Task: estimate the r2SCAN result for a neutral Pt-on-Sb antisite defect (Pt<sub>Sb</sub>) in geversite (PtSb<sub>2</sub>) (24-atom cell).
Answer: mean outward displacement of first-shell atoms from the defect site -0.040 Å and maximum change in position of a host atom 0.246 Å

Task: estimate the PBE result for a neutral vacant Y site (Va<sub>Y</sub>) (site 1 of 2) in cubic Y<sub>2</sub>O<sub>3</sub> (space group No. 206) (40-atom cell).
Answer: mean outward displacement of first-shell atoms from the defect site 0.246 Å and maximum change in position of a host atom 0.303 Å

Q: What does PBE give for a neutral Mg vacancy in Mg4AlNbO8 (space group I-4) (28-atom cell)?
A: The mean outward displacement of first-shell atoms from the defect site is 0.274 Å and the maximum change in position of a host atom is 0.572 Å.

Q: What does r2SCAN give for a neutral Cd-on-Os antisite defect (Cd<sub>Os</sub>) (next to 5 Cd, 4 Os and 4 Si) in Os<sub>4</sub>Cd<sub>3</sub>Si<sub>3</sub> (space group No. 12) (30-atom cell)?
A: The mean outward displacement of first-shell atoms from the defect site is 0.064 Å and the maximum change in position of a host atom is 0.196 Å.

Task: estimate the PBE result for a neutral vacant As site (Va<sub>As</sub>) (site 1 of 5) in ordered In<sub>0.6</sub>Al<sub>0.4</sub>As (space group No. 8) (30-atom cell).
Answer: mean outward displacement of first-shell atoms from the defect site -0.271 Å and maximum change in position of a host atom 0.518 Å

Task: estimate the PBE+D3(BJ) result for a neutral vacant Sb site (Va<sub>Sb</sub>) (site 1 of 6) in Sb<sub>6</sub>SeTe<sub>8</sub> (space group No. 1) (30-atom cell).
Answer: mean outward displacement of first-shell atoms from the defect site -0.056 Å and maximum change in position of a host atom 0.243 Å

Q: What does PBEsol give for a neutral Sb-on-Te antisite defect (Sb<sub>Te</sub>) (next to 3 Sb) in ScSbSeTe<sub>2</sub> (space group No. 160) (under -1% of biaxial strain in the (0001) plane (on the ordered crystal's own axes), 35-atom cell)?
A: The mean outward displacement of first-shell atoms from the defect site is -0.159 Å and the maximum change in position of a host atom is 0.163 Å.

Q: What does r2SCAN give for a neutral vacant Sn site (Va<sub>Sn</sub>) in KSnP (space group No. 186) (24-atom cell)?
A: The mean outward displacement of first-shell atoms from the defect site is -0.113 Å and the maximum change in position of a host atom is 0.152 Å.

Task: estimate the LDA result for a neutral Zr-on-Hf antisite defect (Zr<sub>Hf</sub>) (site 2 of 2) in ordered Hf<sub>0.5</sub>Zr<sub>0.25</sub>Ti<sub>0.25</sub>Si<sub>2</sub> (space group No. 6) (24-atom cell).
Answer: mean outward displacement of first-shell atoms from the defect site 0.008 Å and maximum change in position of a host atom 0.010 Å

Q: What does r2SCAN give for a neutral Si-on-Ge antisite defect (Si<sub>Ge</sub>) in ordered Sn<sub>0.25</sub>Ge<sub>0.125</sub>Si<sub>0.625</sub> (space group No. 38) (32-atom cell)?
A: The mean outward displacement of first-shell atoms from the defect site is -0.034 Å and the maximum change in position of a host atom is 0.036 Å.

Task: estimate the PBEsol result for a neutral N vacancy in WMoN2 (space group P63/mmc) (32-atom cell).
Answer: mean outward displacement of first-shell atoms from the defect site -0.015 Å and maximum change in position of a host atom 0.072 Å

Task: estimate the PBE result for a neutral Si-on-Ge antisite defect (Si<sub>Ge</sub>) (site 4 of 5) in ordered Si<sub>0.5</sub>Ge<sub>0.5</sub> (space group No. 44) (50-atom cell).
Answer: mean outward displacement of first-shell atoms from the defect site -0.045 Å and maximum change in position of a host atom 0.045 Å